Simulation summary

| Compound | Space group | Theory | Mixing enthalpy with respect to Pm-3m YF3 and Pm-3m AlF3 [meV/atom] |
|---|---|---|---|
| cubic YAl3F12 | No. 229 | GGA-PBEsol | 56.08 |